Computed values

Formula	Symmetry	Case	Theory	Remark	Result
C10H9Cl2N3O5	P-1, #2	-	r2SCAN+rVV10	-	distance to the next valence band 0.12 eV
zinc monosulfide	P3m1, #156	-	r2SCAN	-	elastic constant (C11) 130 GPa; elastic constant (C12) 60.0 GPa; elastic constant (C13) 45.1 GPa; elastic constant (C33) 146 GPa; elastic constant (C44) 30.8 GPa; elastic constant (C14) 0.0 GPa
Sn2K2Ge2O7	P-3m1, #164	recoil-free γ-ray resonance absorption by tin-119	r2SCAN	-	isomer shift against CaSnO3 or SnO2 (Sn) 2.51 mm/s; quadrupole splitting (Sn) 2.13 mm/s; field gradient Vzz (Sn) -25.8 ×10²¹ V/m²; field gradient's asymmetry (Sn) 0.00
SnTiSr2O6	Fm-3m, #225	-	r2SCAN	-	mean electron mass 4.20 electron masses
Tl3P11	Cm, #8	-	r2SCAN+rVV10	-	electron mass (at 27° from the normal to the bc plane) 0.29 m_e; electron mass (at 12° from [10−1]) 1.2 m_e; electron mass (along b) 1.4 m_e
Zr4Yb2O11	Cm, #8	-	r2SCAN	-	energy above hull 0.0 meV/atom; cohesive energy 7.10 eV/atom; density 7.20 g/cm³; formation energy with spin-orbit coupling -3.696 eV/atom
SnIn3Mg12	P4/mmm, #123	-	r2SCAN	-	mean Bader basin volume (Mg) 10.8 Å³; mean Bader basin volume (In) 56.3 Å³; mean Bader basin volume (Sn) 57.1 Å³
ZnHgSe2	I-42d, #122	-	r2SCAN+rVV10	-	shear modulus 20.1 GPa; Young's modulus 54.3 GPa; Poisson ratio 0.35; density 6.92 g/cm³; hydrostatic bulk modulus 60.4 GPa; universal anisotropy index 1.1
OsLa2KO6	P21/c, #14	-	r2SCAN	-	mean Bader charge (K) 0.81 e; mean Bader charge (La) 2.16 e; mean Bader charge (Os) 2.31 e; mean Bader charge (O) -1.24 e
SnPd2RuSc4	R-3m, #166	-	r2SCAN	-	interband ε2 (3 eV) 8.9; interband ε2 (5 eV) 13
Co2Ga	Pnma	-	r2SCAN	-	elastic constant (C11) 286 GPa; elastic constant (C12) 143 GPa; elastic constant (C13) 52.0 GPa; elastic constant (C22) 213 GPa; elastic constant (C23) 150 GPa; elastic constant (C33) 284 GPa
Ac3PmRb4O8	R-3m, #166	-	r2SCAN	-	electron density of states mass 0.45 m_e; effective density of conduction states at 300 K 7.5e+18 per cm³; distance to the next conduction band 0.06 eV; hole mass 1.5 m_e; hole density of states mass 2.5 m_e; effective density of valence states at 300 K 1e+20 per cm³
Al5Zn2Sr	Immm, #71	-	r2SCAN	-	states at the Fermi level 0.24 per eV per atom
Ir2FeV	P4/mmm, #123	-	r2SCAN	-	plasma frequency 5.31 eV; rms Fermi velocity 3.94 ×10⁵ m/s; resistivity times mean free path 7.85 ×10⁻¹⁶ Ω m²; lowest plasma frequency 4.72 eV; highest plasma frequency 5.58 eV; resistivity times mean free path along best axis 7.06 ×10⁻¹⁶ Ω m²
SnZn5Ni6	Cmmm, #65	-	r2SCAN	-	field gradient Vzz (Sn) -5.80 ×10²¹ V/m²; field gradient's asymmetry (Sn) 0.05
AlIrZr	P-62m, #189	-	r2SCAN	-	bulk modulus 177 GPa
PtCu2Ho2Ba3O10	C2/m, #12	-	r2SCAN+U	4f levels left out	energy above hull 0.0 meV/atom; density 7.92 g/cm³; net moment without 4f moments 0.00 μB per formula unit; formation energy with spin-orbit coupling -2.512 eV/atom
IrNi3Sb8	P2/m, #10	recoil-free γ-ray resonance absorption by antimony-121	r2SCAN	-	mean isomer shift against InSb -0.58 mm/s
Li2RbSb	Pmmn, #59	-	r2SCAN+rVV10 shifted to the HSE06 gap	-	calculated onset above band gap 0.54 eV; onset of direct absorption at 10 per μm 2.51 eV; direct absorption at 589 nm 2.1 per μm; efficiency of an ideal solar cell 0.5 μm thick by direct absorption 19.8 %
Ga5IrSc2	I4/mmm, #139	-	r2SCAN	-	colour CIELAB (L*) 81; colour CIELAB (a*) -1; colour CIELAB (b*) -1; colour CIELAB (C*) 1
C20H12CuN2O4	C2/c, #15	-	r2SCAN+rVV10	-	electron mass (along b) 49 m_e
RbScHBP2O9	P-1	-	r2SCAN	-	elastic constant (C11) 120 GPa; elastic constant (C12) 35.7 GPa; elastic constant (C13) 39.4 GPa; elastic constant (C22) 83.7 GPa; elastic constant (C23) 53.8 GPa; elastic constant (C33) 106 GPa
La4Cu5As8	Amm2	-	r2SCAN	-	energy of formation -0.93 eV per atom
Ga2Co	Fddd, #70	-	r2SCAN	-	reflectance (450 nm) 43 %; reflectance (550 nm) 39 %; reflectance (633 nm) 40 %; reflectance (650 nm) 41 %
GaNi2Ca	R-3m, #166	-	r2SCAN	-	volume 17.8 Å³ per atom
PaAc3P2N8	P-3m1, #164	-	r2SCAN	-	mean Bader basin volume (Ac) 22.0 Å³; mean Bader basin volume (Pa) 15.3 Å³; mean Bader basin volume (P) 3.7 Å³; mean Bader basin volume (N) 15.1 Å³
RuAm2LiO6	P21/c, #14	-	r2SCAN	-	energy above hull 25 meV/atom; cohesive energy 5.39 eV/atom; density 9.78 g/cm³; formation energy with spin-orbit coupling -2.481 eV/atom
Cd4CuNiLa2	Amm2, #38	-	r2SCAN	-	field gradient Vzz (Ni) 9.10 ×10²¹ V/m²; field gradient's asymmetry (Ni) 0.19; quadrupole coupling size (Ni) 35.6 MHz; highest NQR line (Ni) 17.9 MHz; field gradient Vzz (Cu) 7.59 ×10²¹ V/m²; field gradient's asymmetry (Cu) 0.15
Ir4MnY2P3	P-4m2, #115	-	r2SCAN	-	electrons per atom (filled shells, Y 4d) 2.2; band centre from the Fermi level (filled shells, Y 4d) -3.20 eV; electrons per atom (filled shells, Mn 3d) 5.7; band centre from the Fermi level (filled shells, Mn 3d) -2.82 eV; electrons per atom (filled shells, Ir 5d) 7.9; band centre from the Fermi level (filled shells, Ir 5d) -3.81 eV
CoRb4H6	Im-3m, #229	-	r2SCAN	-	reflectance (450 nm) 4 %; reflectance (550 nm) 1 %; reflectance (633 nm) 3 %; reflectance (650 nm) 2 %
Ag2ScCa	P4/mmm, #123	-	r2SCAN	-	resistivity times mean free path along worst axis 11.9 ×10⁻¹⁶ Ω m²
ULaCs2Se4	P2/m, #10	-	r2SCAN+rVV10	-	volume 34.9 Å³ per atom